When LaHfNbO5 [P21] is calculated with r2SCAN, the mean atomic volume is 13 Å³ per atom.
When rhenium mononitride [P6$_3$/mmc] is calculated with r2SCAN, the mean atomic volume is 11 Å³ per atom.
When TiRuTeO$_7$ [C222$_1$] is calculated with r²SCAN+rVV10, the heat of formation is -1.8 eV per atom.
When Ru$_2$O$_2$(SO$_4$) [P4$_2$/mbc] is calculated with r²SCAN+rVV10, the calculated direct band gap is 0.46 eV.
We ran r2SCAN on BaZnSbTe$_4$ [P2$_1$/m] and found that its mean atomic volume is 34 Å³ per atom.
When CrNb12O8 [P4/mmm] is calculated with r2SCAN, the heat of formation is -1.6 eV per atom.
When Hf$_5$C$_2$ [R$\bar{3}$m] is calculated with r2SCAN, the ρ$_{calc}$ is 12.84 g/cc, the E$_{coh}$ is 7.34 eV per atom and the density of states at the Fermi level is 0.378 per eV per atom.
We ran r2SCAN on NiTh$_3$N$_2$(101) surface [Cmcm] (NSP calculation) and found that its workfunction is 2.6 eV.
We ran r²SCAN+U on Co2O(PO4) [P4122] and found that its maximum on-site magnetic moment is 2.94 μ_B, its volume magnetization μ$_{0M}$ is 0.00 T and its energetic preference for ferromagnetism over the lowest-lying alternative ordering is -81 meV per magnetic atom.
When L12 Fe$_3$Ge is calculated with r²SCAN+DMFT at 600 K with a fixed double counting, paramagnetic, the band gap of the paramagnetic state from DMFT is 0.0 eV, the largest DMFT instantaneous local moment m$_{inst}$ along the spin quantisation axis is 2.27 μ_B and the largest dynamically screened local magnetic moment along a single axis in the paramagnetic phase (DMFT) is 1.67 μ_B.
We ran r²SCAN+rVV10 on Cu$_3$WSe$_5$ [P3] and found that its heat of formation is -0.3 eV per atom.
When AuTaO$_4$ [P2$_1$/c] is calculated with r2SCAN, the heat of formation is -1.7 eV per atom.
When FeAl$_2$Si$_2$(001) surface [C2/m] is calculated with r2SCAN, the workfunction is 4.9 eV.
When Ag$_3$SbO$_3$ [Cmc2$_1$] is calculated with r²SCAN+rVV10, the net magnetic moment μ is 0.0 μ_B/atom.
We ran DD-r²SCANH with spin-orbit coupling on Tl$_2$Ge$_2$S$_5$ [C2/c] and found that its difference between the lowest direct and fundamental band gaps (E$_{dir}$ − E$_g$) in DD-r2SCANH is 0.10 eV.
We ran r2SCAN on Mn2GaSi [P21] and found that its ρ$_{calc}$ is 6.47 g/cc, its formation energy with respect to competing phases is 116 meV per atom, its E$_{coh}$ is 3.68 eV per atom and its density of states at the Fermi level is 0.43 per eV per atom.